- single Ti atom adsorbed at an A-type, square-microfaceted step of Ir(111): transition-state theory on r2SCAN+rVV10 (remark: this method missed its lab check on barriers) per-path rate constant for interlayer hopping down the step at 25 °C 0.41 s⁻¹, per-path rate constant for interlayer hopping down the step at 100 °C 160 s⁻¹, per-path rate constant for interlayer hopping down the step at 250 °C 150000 s⁻¹, per-path rate constant for interlayer hopping down the step at 400 °C 6.6e+06 s⁻¹
- a single Cr adatom at a close-packed step of Ni(100): transition-state theory on RPBE (remark: the same calculation in r2SCAN+rVV10 missed its lab check on barriers) per-path rate constant for interlayer hopping down the step at 25 °C 3.1 s⁻¹, per-path rate constant for interlayer hopping down the step at 100 °C 840 s⁻¹, per-path rate constant for interlayer hopping down the step at 250 °C 490000 s⁻¹, per-path rate constant for interlayer hopping down the step at 400 °C 1.7e+07 s⁻¹
- a single Ti adatom at a close-packed step of V(110): transition-state theory on r2SCAN+rVV10 with PBEsol's prefactor (remark: this method missed its lab check on barriers) per-path rate constant for interlayer hopping down the step at 25 °C 2.3e-15 s⁻¹, per-path rate constant for interlayer hopping down the step at 100 °C 6.5e-10 s⁻¹, per-path rate constant for interlayer hopping down the step at 250 °C 0.0011 s⁻¹, per-path rate constant for interlayer hopping down the step at 400 °C 3.1 s⁻¹
- single Au adatom at a step along the close-packed direction of Au(100): transition-state theory on r2SCAN+rVV10 (remark: this method missed its lab check on barriers) per-path rate constant for interlayer hopping down the step at 25 °C 0.034 s⁻¹, per-path rate constant for interlayer hopping down the step at 100 °C 20 s⁻¹, per-path rate constant for interlayer hopping down the step at 250 °C 30000 s⁻¹, per-path rate constant for interlayer hopping down the step at 400 °C 1.7e+06 s⁻¹
- single Zr atom adsorbed at an A-type, square-microfaceted step of Al(111): transition-state theory on r2SCAN+rVV10 (remark: this method missed its lab check on barriers; the adatom is metastable, as it's lower once it enters or rearranges the surface) per-path rate constant for interlayer hopping down the step at 25 °C 8.8e-11 s⁻¹, per-path rate constant for interlayer hopping down the step at 100 °C 2.7e-06 s⁻¹, per-path rate constant for interlayer hopping down the step at 250 °C 0.36 s⁻¹, per-path rate constant for interlayer hopping down the step at 400 °C 250 s⁻¹
- single Sb atom adsorbed at an A-type, square-microfaceted step of Rh(111): transition-state theory on r2SCAN+rVV10 with PBEsol's prefactor (remark: this method missed its lab check on barriers; the slab's magnetism may be an artefact) per-path rate constant for interlayer hopping down the step at 25 °C 460 s⁻¹, per-path rate constant for interlayer hopping down the step at 100 °C 39000 s⁻¹, per-path rate constant for interlayer hopping down the step at 250 °C 6.3e+06 s⁻¹, per-path rate constant for interlayer hopping down the step at 400 °C 1e+08 s⁻¹
- isolated Cu adatom at a close-packed step edge of Pd(100): transition-state theory on RPBE with PBEsol's prefactor (remark: the same calculation in r2SCAN+rVV10 missed its lab check on barriers; the slab's magnetism may be an artefact) per-path rate constant for interlayer hopping down the step at 25 °C 0.37 s⁻¹, per-path rate constant for interlayer hopping down the step at 100 °C 150 s⁻¹, per-path rate constant for interlayer hopping down the step at 250 °C 150000 s⁻¹, per-path rate constant for interlayer hopping down the step at 400 °C 6.7e+06 s⁻¹
- single Ta atom adsorbed at an A-type, square-microfaceted step of Pt(111): transition-state theory on PBEsol (remark: the same calculation in r2SCAN+rVV10 missed its lab check on barriers; the adatom is metastable, as it's lower once it enters or rearranges the surface) per-path rate constant for interlayer hopping down the step at 25 °C 2.7e-12 s⁻¹, per-path rate constant for interlayer hopping down the step at 100 °C 1.8e-07 s⁻¹, per-path rate constant for interlayer hopping down the step at 250 °C 0.058 s⁻¹, per-path rate constant for interlayer hopping down the step at 400 °C 66 s⁻¹
- adsorbed Ag monomer at a type-B step (triangular microfacet) on Re(0001): transition-state theory on RPBE with r2SCAN+rVV10's prefactor (remark: the same calculation in r2SCAN+rVV10 missed its lab check on barriers) per-path rate constant for interlayer hopping down the step at 25 °C 8.4e+07 s⁻¹, per-path rate constant for interlayer hopping down the step at 100 °C 5.5e+08 s⁻¹, per-path rate constant for interlayer hopping down the step at 250 °C 4.6e+09 s⁻¹, per-path rate constant for interlayer hopping down the step at 400 °C 1.5e+10 s⁻¹
- a single Zn adatom at a B step (with a triangular microfacet) of Ag(111): transition-state theory on r2SCAN+rVV10 (remark: this method missed its lab check on barriers; a lower route may have been missed) per-path rate constant for interlayer hopping down the step at 25 °C 1.2e+09 s⁻¹, per-path rate constant for interlayer hopping down the step at 100 °C 5.4e+09 s⁻¹, per-path rate constant for interlayer hopping down the step at 250 °C 3e+10 s⁻¹, per-path rate constant for interlayer hopping down the step at 400 °C 7.6e+10 s⁻¹
- adsorbed Ti monomer at a type-B step (triangular microfacet) on Mg(0001): transition-state theory on r2SCAN+rVV10 (remark: this method missed its lab check on barriers; the adatom is metastable, as it's lower once it enters or rearranges the surface) per-path rate constant for interlayer hopping down the step at 25 °C 670 s⁻¹, per-path rate constant for interlayer hopping down the step at 100 °C 58000 s⁻¹, per-path rate constant for interlayer hopping down the step at 250 °C 9.2e+06 s⁻¹, per-path rate constant for interlayer hopping down the step at 400 °C 1.5e+08 s⁻¹
- a single Zn adatom at a B step (with a triangular microfacet) of Ru(0001): transition-state theory on PBEsol (remark: the same calculation in r2SCAN+rVV10 missed its lab check on barriers) per-path rate constant for interlayer hopping down the step at 25 °C 36000 s⁻¹, per-path rate constant for interlayer hopping down the step at 100 °C 1.4e+06 s⁻¹, per-path rate constant for interlayer hopping down the step at 250 °C 8.6e+07 s⁻¹, per-path rate constant for interlayer hopping down the step at 400 °C 8.6e+08 s⁻¹
- single In atom adsorbed at an A-type, square-microfaceted step of Os(0001): transition-state theory on RPBE with r2SCAN+rVV10's prefactor (remark: the same calculation in r2SCAN+rVV10 missed its lab check on barriers; only a scale, as the barrier is under 3 kT) per-path rate constant for interlayer hopping down the step at 400 °C 4.8e+10 s⁻¹